Computed values

monoclinic Tl₃CeI₇ (Cm) was studied in r2SCAN+rVV10, where its nearest-neighbour Ce–I distance equals 3.01 Å and its nearest-neighbour Tl–I distance equals 3.34 Å.

hexagonal Ti₄ZnInO₂ (P6̄m2) was studied in r²SCAN, where its nearest-neighbour Ti–O distance equals 2.09 Å, its nearest-neighbour Ti–Zn distance equals 2.76 Å and its nearest-neighbour Ti–In distance equals 2.94 Å.

Within r²SCAN, Ba3Ag2Au4 (C2/m) is found to have a nearest-neighbour Ag–Au distance of 2.77 Å and a nearest-neighbour Ba–Au distance of 3.48 Å.

monoclinic Mg₂Pd₂Ga₃ (C2/m) was studied in r²SCAN, where its nearest-neighbour Pd–Ga distance equals 2.52 Å and its nearest-neighbour Mg–Pd distance equals 2.69 Å.

Within r2SCAN+rVV10, monoclinic C₁₀H₈Er₂N₄O₁₄S (C2/c) is found to have a nearest-neighbour O–H distance of 0.97 Å, a nearest-neighbour N–H distance of 1.02 Å, a nearest-neighbour C–H distance of 1.08 Å, a nearest-neighbour C–O distance of 1.24 Å, a nearest-neighbour C–N distance of 1.32 Å and a nearest-neighbour O–S distance of 1.48 Å.

Within r2SCAN+U, monoclinic CoAmO₃ (C2/m) is found to have a nearest-neighbour Co–O distance of 1.88 Å and a nearest-neighbour Am–O distance of 2.36 Å.

Within r²SCAN, monoclinic TiTa₃Mo (Cm) is found to have a nearest-neighbour Ta–Mo distance of 2.74 Å and a nearest-neighbour Ti–Mo distance of 2.75 Å.

Within r²SCAN, rhombohedral Ti₄SnC₂ (R3̄m) is found to have a nearest-neighbour Ti–C distance of 2.11 Å and a nearest-neighbour Ti–Sn distance of 2.98 Å.